Computed values

Formula, Symmetry, Case, measured, Theory, Remark, Result
ordered K0.5Na1.5Ga3, "I4mm, #107", under 4.5 GPa, -, AM05, -, density of states within about 0.2 eV of the Fermi level 0.061 states/eV per atom
RuNiAl2, "P4/mmm, #123", uniaxial [001] strain of +0.8%, -, RPBE, -, "density of states within about 0.2 eV of the Fermi level 0.364 states/eV per atom; mean Fermi velocity 5.140 10⁵ m/s; energy relative to the unstrained cell 0.653 meV/atom; uniaxial stress, positive in tension 1.875 GPa"
LiMoN2, R3m, -, -, r2SCAN, -, density of states within about 0.2 eV of the Fermi level 0.610 states/eV per atom; mean Fermi velocity 3.031 10⁵ m/s
Mg3Ir, P63/mmc, +4.5% biaxial strain in the (0001) plane, -, r2SCAN, -, density of states within about 0.2 eV of the Fermi level 0.371 states/eV per atom
Zr4CN3, "Pm-3m, #221", -3% equibiaxial strain in (001), -, PBEsol, -, "density of states within about 0.2 eV of the Fermi level 0.274 states/eV per atom; mean in-plane stress, positive in tension -23.04 GPa"
SiC, "P-6m2, #187", -, -, PBE, -, density of states within about 0.2 eV of the Fermi level 0.283 states/eV per atom; mean Fermi velocity 10.85 10⁵ m/s; energy relative to the Pm structure 455.1 meV/atom
K2TiMoO6, P4/mmm, -, -, PBE, -, density of states within about 0.2 eV of the Fermi level 0.098 states/eV per atom
VTi3Si2Ge2, "Pm, #6", -, -, PBE, -, density of states within about 0.2 eV of the Fermi level 0.541 states/eV per atom
Cu5NiSn2, "Amm2, #38", -1% equibiaxial strain in (010), -, PBEsol, -, "density of states within about 0.2 eV of the Fermi level 0.394 states/eV per atom; mean in-plane stress, positive in tension -1.401 GPa"
fluorite-type PtGa2, Fm-3m, -, -, r2SCAN, -, density of states within about 0.2 eV of the Fermi level 0.356 states/eV per atom; mean Fermi velocity 11.32 10⁵ m/s; shear modulus (Hill average) 20.15 GPa; Young's modulus (Hill average) 57.58 GPa; elastic constant C11 155.2 GPa; elastic constant C12 125.0 GPa
In3NSb2, "Immm, #71", under 3 GPa, -, PBE+D3(BJ), -, density of states within about 0.2 eV of the Fermi level 0.324 states/eV per atom
α-Zr, "P63/mmc, #194", -, -, revTPSS, -, density of states within about 0.2 eV of the Fermi level 1.074 states/eV per atom; mean Fermi velocity 3.293 10⁵ m/s; energy relative to the P6/mmm structure 7.12 meV/atom
PtGe, "P-3m1, #164", -, -, r2SCAN, -, density of states within about 0.2 eV of the Fermi level 0.363 states/eV per atom
NiCu4, "R-3m, #166", shear strain of +2.4% between the [1-100] and [0001] directions, -, PBEsol, -, density of states within about 0.2 eV of the Fermi level 0.472 states/eV per atom; energy relative to the unstrained cell 1.176 meV/atom
Ta2Zr3Al, "R32, #155", keeping the Hf2Zr3Al lattice, -, PBEsol, -, density of states within about 0.2 eV of the Fermi level 1.195 states/eV per atom
bcc Ta, -, -, "shear modulus = 68.9 GPa, Young's modulus = 180 GPa (bcc), C11 = 267 GPa (single crystal, 300 K), C12 = 161 GPa (bcc, single crystal, 298 K)", AM05, -, density of states within about 0.2 eV of the Fermi level 1.284 states/eV per atom; mean Fermi velocity 6.219 10⁵ m/s; shear modulus (Hill average) 70.85 GPa; Young's modulus (Hill average) 191.2 GPa; elastic constant C11 294.9 GPa; elastic constant C12 170.4 GPa
IrNi, "Cmmm, #65", -, -, r2SCAN, -, density of states within about 0.2 eV of the Fermi level 1.593 states/eV per atom; mean Fermi velocity 3.244 10⁵ m/s
Sc2IrCoO6, "P4mm, #99", -, -, LDA, -, density of states within about 0.2 eV of the Fermi level 0.492 states/eV per atom; spin polarisation near the Fermi level -13.89 %; largest spin moment on one atom 0.272 μB
BiSbTe3, "Cm, #8", under 1 GPa, -, PBE+D3(BJ), doubtful, density of states within about 0.2 eV of the Fermi level 0.068 states/eV per atom
Na2AgNbO4, "P-6m2, #187", -, -, PBE, -, density of states within about 0.2 eV of the Fermi level 0.204 states/eV per atom
Cu2ZnSiO4, "P-3m1, #164", -, -, PBE, -, density of states within about 0.2 eV of the Fermi level 0.388 states/eV per atom
HfZr3CN3, "Amm2, #38", -, -, PBEsol, -, density of states within about 0.2 eV of the Fermi level 0.264 states/eV per atom
ordered Ge1.5Sn1.5C, "R3m, #160", -, -, PBE, -, density of states within about 0.2 eV of the Fermi level 0.211 states/eV per atom
Pt3PdSi4, "Pm, #6", uniaxial [100] strain of -1%, -, PBE, -, "density of states within about 0.2 eV of the Fermi level 0.242 states/eV per atom; energy relative to the unstrained cell 0.945 meV/atom; uniaxial stress, positive in tension -1.967 GPa"
NbAs, Fm-3m, -, -, PBEsol, -, density of states within about 0.2 eV of the Fermi level 0.872 states/eV per atom; mean Fermi velocity 5.416 10⁵ m/s
HgGaSSe, -, 2D sheet, -, BLYP, -, density of states within about 0.2 eV of the Fermi level 0.577 states/eV per atom
AuInBr4, "P3m1, #156", -, -, r2SCAN+D4, -, density of states within about 0.2 eV of the Fermi level 1.089 states/eV per atom
Sr2TiNbO6, "P4/mmm, #123", uniaxial [001] strain of +1.6%, -, PBE, -, density of states within about 0.2 eV of the Fermi level 0.191 states/eV per atom
TaSnS2, P63/mmc, "+2% biaxial strain in the (0001) plane, other dimensions held", -, r2SCAN, -, "density of states within about 0.2 eV of the Fermi level 0.302 states/eV per atom; energy relative to the unstrained cell 10.69 meV/atom; mean in-plane stress, positive in tension 3.894 GPa"
fcc Pb, -, -, -, PBEsol+SOC, -, density of states within about 0.2 eV of the Fermi level 0.531 states/eV per atom; mean Fermi velocity 12.88 10⁵ m/s
Pt3SSe5, P3m1, -1.5% biaxial strain in the (0001) plane, -, PBE+D3(BJ), -, "density of states within about 0.2 eV of the Fermi level 0.223 states/eV per atom; energy relative to the unstrained cell 5.307 meV/atom; mean in-plane stress, positive in tension -2.924 GPa"
rock-salt TaC, Fm-3m, -, -, MS2, -, density of states within about 0.2 eV of the Fermi level 0.308 states/eV per atom; mean Fermi velocity 9.802 10⁵ m/s